First-principles data

The etch step (*N)2(*NH)SiF + HF(g) → (*N)(*NH)SiF2 + *NH (HF breaking the Si-N back bond (to *N), with a neighbouring group of the surface as the proton's relay) on β-phase Si3N4(0001) with mixed surface termination, 6.0 NH2 plus 6.0 NH per nm² (simulation cell with a 1.50 nm² cross-section parallel to the surface) was studied in transition-state theory on ωB97M-V//r²SCAN+rVV10 (remark: r2SCAN+rVV10 missed its lab check on barriers), where its log10 of the rate of crossing the barrier in s⁻¹ (from the gas at 1 Torr, per free site, 250 °C) equals -13.1, its log10 of the rate of crossing the barrier in s⁻¹ (from the gas at 1 Torr, per free site, 600 °C) equals -6.9, its log10 of the rate constant of crossing the barrier in s⁻¹ (from the adsorbed state, 25 °C) equals -25.5, its log10 of the rate constant of crossing the barrier in s⁻¹ (from the adsorbed state, 250 °C) equals -9.2 and its log10 of the rate constant of crossing the barrier in s⁻¹ (from the adsorbed state, 600 °C) equals -0.5.

Within DFT (PBEsol), the band of the antisymmetric C-H stretch of CH2 bonded to C and N (2 modes per cell) at the reacting site after the step Ge-H* + Hf(NEtMe)4 → Ge-Hf(NEtMe)3* + HNEtMe on (2×1)-reconstructed Ge(100) surface with each dimer atom capped by a single H (cell covering 1.3 square nanometres) (remark: the product may have lower forms) is found to have a mean length of the stretching bonds of 1.114 Å.